DFT results

Within optB88-vdW//r2SCAN+rVV10, the reaction [C4H11O3Si]* + Ru(tmm)(CO)3 → [C4H11O3Si]Ru(tmm)(CO)2* + CO (Ru(tmm)(CO)3 = tricarbonyl(trimethylenemethane)ruthenium) at a full inhibitor layer of butyltrihydroxysilane (bound by Si(nBu)(OH)3 → SiC4H11O3* + H*; 2.8 per nm²) on methylated a-SiO2 slab modeling SiOCH, bearing 2.8 Si-CH3 groups and 1.4 OH groups per nm² (lateral cell area: 1.45 nm²) (remark: not checked against measurements; one patch of a glass that a learned potential made; the slab may have a lower form) is found to have a reaction energy (from the separated reactants to the adsorbed products) of 0.56 eV and a reaction energy (from the separated reactants to the separated products) of 0.76 eV.
an intermediate of the gas-phase oxidative addition Ru(C2H5)Cp(CO) + H2 → RuH2(C2H5)Cp(CO) (in the singlet state, with the new bonds and those yet to be cleaved) was studied in r2SCAN-D4//ωB97X-D3(BJ) (remark: not checked against measurements), where its enthalpy at 298 K relative to the separated reactants equals -41.1 kJ/mol.